Relaxed structures from a DFT study of Te on Si's site at the perfect 60° dislocation in Si (Fd-3m)

They can include metastable forms and reference structures, such as a clean host or a free molecule. Learned potentials proposed many of the starting structures, and made any amorphous part.

The defect in the dipole's cell (Si575Te, charge +1, net moment 1 μB), relaxed in r2SCAN:
576
Lattice="18.2425 -18.9558 -1.0481 21.6862 18.9558 0.6063 0 0 15.3992" pbc="T T T"
Si 23.817 -0.419 -0.156
Si 17.628 -2.763 -0.059
Si 25.96 0.415 -0.133
Si 19.824 -16.199 0.002
Si 22.11 -15.402 0.017
Si 15.478 -3.599 0.006
Si 22.101 -3.567 -0.025
Si 24.311 -2.756 0.002
Si 15.483 -15.429 0.055
Si 15.637 -13.08 0.125
Si 22.274 -13.034 0.068
Si 24.548 -12.272 0.111
Si 17.843 -12.25 0.082
Si 17.889 -9.891 0.102
Si 24.593 -9.879 0.11
Si 20.1 -9.088 0.08
Si 13.499 -6.835 0.14
Si 20.046 -6.725 0.052
Si 26.841 -6.658 0.133
Si 15.641 -5.952 0.084
Si 22.258 -5.932 0.054
Si 11.3 -3.181 0.139
Si 13.54 -9.154 0.167
Si 26.849 -9.081 0.172
Si 29.095 -5.771 0.205
Si 29.095 -3.316 0.164
Si 11.34 -9.886 0.332
Si 10.895 -0.933 0.328
Si 31.538 -2.634 0.361
Si 9.128 -6.145 0.473
Si 38.799 -0.425 0.507
Si 32.27 -0.334 0.485
Si 34.533 0.398 0.533
Si 6.914 -6.787 0.591
Si 9.145 -3.859 0.581
Si 4.992 -2.744 0.748
Si 34.949 2.736 0.717
Si 30.802 3.827 0.887
Si 33.027 6.763 0.871
Si 5.438 -0.409 0.964
Si 7.712 0.31 1.035
Si 1.148 0.415 0.966
Si 30.813 6.115 0.994
Si 8.402 2.62 1.131
Si 28.598 9.861 1.123
Si 28.68 3.064 1.315
Si 10.843 3.288 1.342
Si 10.841 5.742 1.297
Si 26.445 6.781 1.291
Si 13.086 9.059 1.318
Si 26.405 9.112 1.274
Si 24.3 13.072 1.338
Si 29.076 0.793 1.384
Si 17.674 5.911 1.431
Si 24.292 5.928 1.377
Si 13.093 6.633 1.361
Si 19.884 6.71 1.426
Si 19.834 9.073 1.395
Si 15.341 9.861 1.374
Si 22.044 9.88 1.366
Si 22.095 12.239 1.388
Si 15.39 12.256 1.374
Si 17.663 13.021 1.41
Si 24.458 15.423 1.411
Si 15.621 2.723 1.496
Si 22.293 2.738 1.54
Si 17.829 3.546 1.514
Si 24.441 3.575 1.477
Si 17.833 15.389 1.461
Si 20.118 16.189 1.47
Si 13.976 -0.459 1.675
Si 20.53 -0.419 1.736
Si 16.115 0.387 1.666
Si 27.138 -0.334 1.849
Si 22.705 0.398 1.752
Si 18.759 -15.399 1.939
Si 18.754 -3.571 1.884
Si 14.378 -2.809 1.925
Si 20.937 -2.766 1.877
Si 16.522 -16.237 1.96
Si 18.929 -13.039 1.996
Si 21.168 -12.24 1.994
Si 21.218 -9.873 2.005
Si 16.797 -9.098 2.033
Si 23.455 -9.087 2.025
Si 16.737 -6.745 2.01
Si 23.415 -6.709 1.991
Si 18.921 -5.931 1.969
Si 25.65 -5.899 2.034
Si 12.366 -3.908 2.043
Si 25.534 -3.518 1.96
Si 27.775 -2.638 2.029
Si 14.582 -12.26 2.06
Si 14.613 -9.924 2.089
Si 27.974 -9.925 2.116
Si 30.231 -6.628 2.149
Si 12.437 -6.19 2.117
Si 32.52 -5.884 2.249
Si 10.238 -9.164 2.294
Si 32.644 -3.497 2.289
Si 34.993 -2.764 2.349
Si 31.243 0.684 2.344
Si 10.231 -6.863 2.358
Si 5.866 -5.963 2.538
Si 8.127 -2.952 2.541
Si 35.524 -0.436 2.45
Si 37.786 0.38 2.457
Si 5.94 -3.636 2.639
Si 33.971 3.616 2.666
Si 10.848 -0.899 2.773
Si 31.771 2.934 2.759
Si 34.063 5.945 2.767
Si 2.191 -0.393 2.892
Si 4.48 0.407 2.931
Si 8.57 -0.67 2.955
Si 4.955 2.744 2.99
Si 29.715 6.827 2.96
Si 29.699 9.131 3.02
Si 7.301 3.465 3.058
Si 7.42 5.856 3.093
Si 27.553 6.032 3.206
Si 9.709 6.596 3.199
Si 11.963 9.896 3.228
Si 25.312 9.923 3.194
Si 25.348 12.254 3.239
Si 12.15 2.623 3.322
Si 27.642 3.703 3.318
Si 14.284 5.875 3.307
Si 16.518 6.691 3.343
Si 23.188 6.727 3.303
Si 16.48 9.071 3.307
Si 23.136 9.082 3.28
Si 18.717 9.861 3.319
Si 18.772 12.229 3.331
Si 21.011 13.032 3.322
Si 25.551 2.785 3.413
Si 14.396 3.493 3.385
Si 21.167 3.557 3.445
Si 21.004 5.915 3.354
Si 21.19 15.392 3.383
Si 23.432 16.228 3.361
Si 12.691 0.304 3.503
Si 18.986 2.745 3.462
Si 17.219 -0.425 3.635
Si 19.381 0.399 3.632
Si 23.893 -0.403 3.711
Si 26.048 0.476 3.744
Si 22.104 -3.561 3.824
Si 17.635 -2.768 3.799
Si 19.825 -16.196 3.854
Si 15.477 -15.431 3.897
Si 22.107 -15.394 3.867
Si 22.272 -13.029 3.917
Si 17.844 -12.251 3.931
Si 20.101 -9.087 3.929
Si 20.048 -6.723 3.899
Si 15.642 -5.956 3.94
Si 22.261 -5.927 3.903
Si 15.489 -3.602 3.852
Si 11.224 -2.999 3.852
Si 24.318 -2.749 3.853
Si 15.635 -13.077 3.966
Si 24.546 -12.268 3.959
Si 17.89 -9.891 3.951
Si 24.592 -9.876 3.959
Si 13.546 -9.181 4.047
Si 26.849 -9.08 4.021
Si 13.514 -6.871 4.044
Si 26.839 -6.656 3.981
Si 29.091 -5.771 4.045
Si 29.082 -3.322 4.003
Si 11.34 -9.902 4.187
Si 31.514 -2.653 4.203
Si 9.138 -6.095 4.31
Si 32.115 -0.329 4.262
Si 34.44 0.403 4.345
Si 6.924 -6.752 4.432
Si 9.138 -3.797 4.405
Si 38.817 -0.432 4.368
Si 5.017 -2.746 4.612
Si 34.938 2.733 4.556
Si 33.019 6.746 4.725
Si 1.141 0.419 4.815
Si 30.806 3.788 4.752
Si 30.806 6.086 4.844
Si 5.538 -0.421 4.853
Si 7.882 0.29 4.971
Si 8.435 2.626 4.991
Si 28.599 9.896 4.965
Si 26.421 6.858 5.089
Si 26.395 9.171 5.099
Si 10.858 3.296 5.2
Si 10.848 5.746 5.152
Si 24.292 5.946 5.224
Si 13.098 6.633 5.213
Si 13.089 9.057 5.171
Si 19.833 9.074 5.244
Si 15.344 9.858 5.226
Si 22.044 9.882 5.211
Si 22.097 12.243 5.236
Si 15.394 12.25 5.227
Si 24.305 13.072 5.184
Si 15.609 2.724 5.344
Si 28.722 2.965 5.268
Si 24.439 3.592 5.318
Si 17.67 5.908 5.281
Si 19.882 6.709 5.274
Si 17.667 13.014 5.262
Si 17.839 15.379 5.314
Si 24.473 15.425 5.266
Si 20.121 16.184 5.32
Si 22.294 2.752 5.381
Si 17.823 3.541 5.365
Si 13.845 -0.502 5.499
Si 16.012 0.377 5.503
Si 20.539 -0.417 5.572
Si 22.697 0.409 5.573
Si 18.76 -3.573 5.738
Si 20.942 -2.763 5.728
Si 27.239 -0.328 5.715
Si 16.517 -16.234 5.805
Si 18.757 -15.401 5.79
Si 18.928 -13.041 5.848
Si 21.168 -12.241 5.846
Si 23.415 -6.707 5.842
Si 18.931 -5.93 5.82
Si 12.294 -3.736 5.807
Si 25.537 -3.512 5.81
Si 14.381 -2.81 5.764
Si 14.6 -12.273 5.915
Si 14.633 -9.947 5.948
Si 21.217 -9.873 5.856
Si 16.804 -9.094 5.883
Si 23.456 -9.087 5.876
Si 16.747 -6.74 5.861
Si 12.39 -6.06 5.933
Si 25.65 -5.895 5.885
Si 27.786 -2.646 5.879
Si 27.975 -9.919 5.966
Si 30.23 -6.618 5.996
Si 10.243 -9.139 6.133
Si 32.52 -5.879 6.097
Si 32.646 -3.491 6.133
Si 10.224 -6.837 6.197
Si 34.992 -2.761 6.192
Si 31.377 0.653 6.243
Si 35.485 -0.427 6.262
Si 37.766 0.383 6.291
Si 5.883 -5.951 6.394
Si 8.189 -2.947 6.414
Si 29.095 0.884 6.399
Si 5.985 -3.622 6.504
Si 34.011 3.627 6.523
Si 31.825 2.939 6.611
Si 34.08 5.953 6.617
Si 2.174 -0.395 6.726
Si 4.442 0.417 6.743
Si 4.953 2.748 6.832
Si 29.707 6.862 6.787
Si 8.773 -0.724 6.912
Si 7.301 3.479 6.899
Si 7.419 5.865 6.938
Si 29.702 9.161 6.858
Si 27.56 3.902 7.046
Si 27.502 6.186 7.014
Si 9.709 6.603 7.048
Si 25.311 9.943 7.041
Si 23.187 6.744 7.147
Si 23.136 9.096 7.128
Si 11.963 9.903 7.077
Si 25.357 12.272 7.09
Si 12.153 2.593 7.181
Si 25.555 2.796 7.239
Si 14.393 3.483 7.24
Si 14.283 5.868 7.16
Si 21.007 5.92 7.203
Si 16.516 6.687 7.194
Si 16.48 9.067 7.159
Si 18.717 9.857 7.171
Si 18.772 12.224 7.184
Si 21.01 13.027 7.173
Si 21.185 15.386 7.234
Si 23.422 16.223 7.206
Si 18.991 2.748 7.311
Si 21.172 3.56 7.292
Si 12.756 0.28 7.427
Si 17.221 -0.418 7.454
Si 23.821 -0.401 7.536
Si 19.396 0.402 7.468
Si 25.957 0.45 7.537
Si 17.629 -2.76 7.643
Si 19.826 -16.201 7.705
Si 22.111 -15.402 7.719
Si 15.48 -3.595 7.707
Si 22.106 -3.559 7.674
Si 24.315 -2.738 7.699
Si 15.493 -15.432 7.756
Si 15.641 -13.08 7.825
Si 22.275 -13.033 7.769
Si 24.549 -12.271 7.812
Si 17.846 -12.248 7.783
Si 17.892 -9.889 7.802
Si 24.595 -9.876 7.811
Si 20.103 -9.084 7.781
Si 13.503 -6.827 7.839
Si 20.05 -6.721 7.752
Si 26.843 -6.649 7.831
Si 15.645 -5.947 7.784
Si 22.261 -5.925 7.754
Si 11.302 -3.176 7.839
Si 13.546 -9.144 7.865
Si 26.851 -9.076 7.872
Si 29.096 -5.761 7.897
Si 29.097 -3.306 7.856
Si 11.346 -9.87 8.028
Si 10.895 -0.929 8.029
Si 31.539 -2.64 8.056
Si 9.131 -6.136 8.172
Si 38.803 -0.427 8.215
Si 32.234 -0.333 8.157
Si 34.51 0.393 8.22
Si 6.916 -6.772 8.29
Si 9.146 -3.851 8.281
Si 4.992 -2.746 8.448
Si 34.964 2.728 8.41
Si 30.808 3.867 8.553
Si 33.035 6.782 8.562
Si 5.438 -0.411 8.664
Si 7.713 0.31 8.735
Si 1.152 0.411 8.672
Si 30.819 6.149 8.669
Si 8.402 2.619 8.831
Si 28.596 9.88 8.819
Si 29.045 0.93 8.855
Si 28.648 3.189 8.93
Si 26.396 6.893 8.947
Si 10.843 3.288 9.042
Si 10.842 5.742 8.997
Si 13.088 9.058 9.019
Si 26.38 9.195 8.96
Si 24.302 13.07 9.037
Si 24.441 3.604 9.144
Si 17.675 5.913 9.131
Si 24.282 5.956 9.071
Si 13.094 6.633 9.062
Si 19.885 6.712 9.124
Si 19.835 9.075 9.095
Si 15.344 9.859 9.076
Si 22.045 9.883 9.064
Si 22.096 12.241 9.087
Si 15.392 12.253 9.077
Si 17.666 13.018 9.112
Si 24.459 15.42 9.111
Si 15.622 2.725 9.197
Si 22.299 2.752 9.232
Si 17.829 3.548 9.215
Si 17.835 15.386 9.165
Si 20.12 16.187 9.172
Si 13.977 -0.456 9.377
Si 20.55 -0.408 9.441
Si 16.115 0.389 9.369
Si 27.194 -0.283 9.482
Si 22.729 0.415 9.455
Si 18.761 -15.398 9.641
Si 18.76 -3.565 9.584
Si 14.38 -2.805 9.626
Si 20.945 -2.756 9.577
Si 16.525 -16.239 9.663
Si 18.931 -13.038 9.697
Si 21.17 -12.236 9.694
Si 21.221 -9.868 9.705
Si 16.799 -9.094 9.732
Si 23.459 -9.079 9.725
Si 16.741 -6.741 9.71
Si 23.422 -6.698 9.69
Si 18.925 -5.925 9.669
Si 25.657 -5.88 9.732
Si 12.368 -3.902 9.743
Si 25.548 -3.493 9.656
Si 27.79 -2.602 9.718
Si 14.583 -12.257 9.758
Si 14.615 -9.921 9.787
Si 27.974 -9.923 9.815
Si 30.229 -6.621 9.846
Si 12.441 -6.184 9.816
Si 32.518 -5.882 9.95
Si 10.245 -9.147 9.99
Si 32.639 -3.495 9.99
Si 34.987 -2.763 10.049
Si 31.165 0.706 9.97
Si 10.235 -6.849 10.058
Si 35.499 -0.432 10.144
Si 5.865 -5.961 10.242
Si 8.127 -2.95 10.242
Si 37.771 0.38 10.156
Si 5.94 -3.635 10.342
Si 33.985 3.622 10.349
Si 31.785 2.928 10.392
Si 10.848 -0.898 10.474
Si 34.063 5.95 10.455
Si 2.195 -0.398 10.596
Si 4.482 0.405 10.633
Si 29.725 6.861 10.636
Si 8.57 -0.669 10.656
Si 4.956 2.742 10.691
Si 29.706 9.16 10.718
Si 7.302 3.464 10.758
Si 27.507 3.959 10.781
Si 7.421 5.855 10.793
Si 27.514 6.229 10.862
Si 9.709 6.597 10.899
Si 11.962 9.9 10.926
Si 25.305 9.939 10.91
Si 12.15 2.623 11.022
Si 14.285 5.876 11.007
Si 16.519 6.691 11.044
Si 23.182 6.737 11.001
Si 16.482 9.071 11.01
Si 23.132 9.09 10.983
Si 18.72 9.86 11.021
Si 18.774 12.227 11.034
Si 25.345 12.265 10.95
Si 21.014 13.029 11.025
Si 25.541 2.819 11.083
Si 14.396 3.493 11.085
Si 21.172 3.561 11.141
Si 21.002 5.919 11.055
Si 21.192 15.389 11.086
Si 23.435 16.221 11.065
Si 12.69 0.305 11.204
Si 18.991 2.747 11.162
Si 17.225 -0.425 11.335
Si 19.389 0.401 11.332
Si 23.961 -0.366 11.409
Si 26.143 0.521 11.426
Si 22.12 -3.543 11.523
Si 17.636 -2.768 11.499
Si 19.825 -16.197 11.554
Si 15.471 -15.43 11.594
Si 22.107 -15.394 11.567
Si 22.273 -13.029 11.617
Si 17.843 -12.249 11.63
Si 20.105 -9.081 11.628
Si 20.055 -6.714 11.598
Si 15.641 -5.959 11.64
Si 22.27 -5.914 11.601
Si 15.489 -3.603 11.552
Si 11.223 -2.998 11.553
Si 24.339 -2.725 11.552
Si 15.632 -13.076 11.664
Si 24.546 -12.267 11.658
Si 17.892 -9.888 11.65
Si 24.593 -9.875 11.658
Si 13.542 -9.187 11.745
Si 26.849 -9.078 11.719
Si 13.511 -6.875 11.744
Si 26.839 -6.653 11.678
Si 29.089 -5.765 11.743
Si 29.078 -3.314 11.698
Si 11.333 -9.908 11.883
Si 31.5 -2.643 11.899
Si 32.047 -0.305 11.924
Si 9.139 -6.094 12.012
Si 34.398 0.411 12.031
Si 6.924 -6.752 12.136
Si 9.137 -3.796 12.107
Si 38.809 -0.431 12.065
Si 34.929 2.734 12.249
Si 5.017 -2.747 12.315
Si 30.913 3.802 12.41
Si 33.014 6.735 12.416
Si 1.137 0.419 12.513
Si 30.783 6.097 12.532
Si 5.54 -0.422 12.555
Si 7.883 0.289 12.673
Si 8.435 2.625 12.692
Si 28.601 9.895 12.671
Te 28.623 2.765 12.777
Si 26.406 6.87 12.817
Si 26.392 9.182 12.82
Si 10.858 3.297 12.9
Si 10.848 5.747 12.851
Si 24.282 5.952 12.924
Si 13.098 6.635 12.912
Si 13.088 9.06 12.87
Si 19.834 9.072 12.947
Si 15.343 9.86 12.926
Si 22.045 9.88 12.918
Si 22.098 12.24 12.941
Si 15.392 12.253 12.928
Si 24.307 13.066 12.901
Si 15.611 2.723 13.043
Si 24.441 3.601 13.009
Si 17.671 5.907 12.982
Si 19.883 6.708 12.978
Si 17.665 13.015 12.962
Si 17.835 15.381 13.013
Si 24.475 15.42 12.975
Si 20.118 16.184 13.02
Si 22.298 2.752 13.079
Si 17.825 3.54 13.065
Si 13.844 -0.505 13.197
Si 16.011 0.375 13.201
Si 20.558 -0.413 13.267
Si 22.725 0.412 13.268
Si 18.763 -3.571 13.436
Si 20.947 -2.761 13.426
Si 16.51 -16.233 13.504
Si 18.752 -15.4 13.487
Si 18.926 -13.041 13.546
Si 21.166 -12.241 13.544
Si 23.414 -6.71 13.541
Si 18.932 -5.93 13.519
Si 12.292 -3.742 13.506
Si 25.535 -3.523 13.511
Si 14.379 -2.814 13.463
Si 27.251 -0.357 13.454
Si 14.592 -12.276 13.613
Si 14.629 -9.95 13.648
Si 21.216 -9.874 13.555
Si 16.802 -9.096 13.582
Si 23.455 -9.089 13.574
Si 16.747 -6.741 13.56
Si 12.386 -6.068 13.633
Si 25.649 -5.903 13.586
Si 27.784 -2.669 13.589
Si 27.975 -9.919 13.664
Si 30.227 -6.615 13.696
Si 10.238 -9.153 13.834
Si 32.515 -5.87 13.794
Si 32.638 -3.478 13.831
Si 10.22 -6.848 13.897
Si 34.985 -2.755 13.89
Si 35.463 -0.419 13.951
Si 37.753 0.386 13.983
Si 31.404 0.64 13.965
Si 5.883 -5.955 14.098
Si 8.188 -2.949 14.116
Si 5.984 -3.625 14.206
Si 33.996 3.622 14.215
Si 31.802 2.926 14.332
Si 34.068 5.948 14.317
Si 2.172 -0.393 14.423
Si 4.442 0.418 14.442
Si 29.19 0.445 14.471
Si 4.954 2.748 14.532
Si 29.717 6.833 14.504
Si 8.773 -0.726 14.613
Si 7.301 3.48 14.598
Si 7.419 5.866 14.637
Si 29.698 9.14 14.559
Si 27.524 6.12 14.703
Si 9.709 6.604 14.747
Si 23.139 9.088 14.835
Si 11.962 9.905 14.775
Si 25.321 9.919 14.774
Si 25.362 12.255 14.806
Si 12.152 2.591 14.881
Si 25.499 2.746 14.944
Si 14.392 3.482 14.938
Si 27.509 3.825 14.885
Si 14.281 5.868 14.859
Si 21.008 5.915 14.907
Si 16.515 6.686 14.894
Si 23.191 6.734 14.859
Si 16.478 9.066 14.858
Si 18.716 9.857 14.871
Si 18.77 12.225 14.884
Si 21.008 13.027 14.874
Si 21.183 15.387 14.933
Si 23.419 16.226 14.907
Si 18.994 2.745 15.01
Si 21.177 3.556 14.995
Si 17.221 -0.421 15.148
Si 12.755 0.278 15.125
Si 19.397 0.398 15.159
